r2SCAN predicts that the recoil ejection of F from the surface of initially clean asymmetric-dimer Ge(100)-p(2×2) with HF added to a coverage of 4.7 × 10¹⁴ cm⁻² (PKA: outermost F with 1 F–Ge bond to the surface, direction: outward normal, cell: 1.28 nm², temperature: 0 K) has an initial length of the F–Ge bond to the surface of 1.76 Å and a Bader charge on the kicked F atom before the kick of -0.67 e.